First-principles data

Task: estimate the DD-r2SCANH result for Mg₃BN₃ (magnesium boron nitride) (P4/mmm) (-1.2% strain applied along the [001] axis).
Answer: calculated direct gap E_g,dir 1.984 eV

Q: What does HSE06 give for KTlO₂ (P6₃/mmc) (lattice fixed to that of KInO₂)?
A: The calculated direct gap E_g,dir is 2.508 eV.